Calculated properties

r2SCAN+rVV10 shifted to the HSE06 gap run on CH₅N₃ [P2₁2₁2₁, No. 19] finished: onset of direct absorption at 1 per μm = 6.22 eV, calculated onset above band gap = 0.28 eV, onset of direct absorption at 10 per μm = 7.06 eV, direct absorption at 589 nm = 0.00 per μm, efficiency of an ideal solar cell 0.5 μm thick by direct absorption = 0.0 %
r²SCAN run on Zn₂SiO₄ phase IV finished: bulk over shear modulus = 2.67, longitudinal sound speed = 6.28 km/s, transverse sound speed = 3.14 km/s, mean sound speed = 3.52 km/s, Debye temperature = 464 K, minimum lattice thermal conductivity = 1.4 W/(m K); vs lab value: Zn2SiO4 (willemite, R-3): Debye temperature 815 K (298 K, calorimetric, effective value from heat capacity at room temperature)